DFT results

Calculations on a surface Rh atom (bonded to 9 Rh, and to 2 C of the adsorbate; 0.2 Å above the adsorbate-free surface's top heavy atom; one of 2 alike) beside intact adsorbed pyrrole on bare Rh(111) surface (θ = 1.01 nm⁻²) with PBEsol ΔSCF on r2SCAN+rVV10 geometries (remark: its lab check passed, but had no case like this) yield a core-level Rh 3d5/2 binding energy (from the Fermi level, calibrated to one measured line) of 307.21 eV and a core-level Rh 3d5/2 binding-energy shift (relative to the substrate's own line) of -0.01 eV.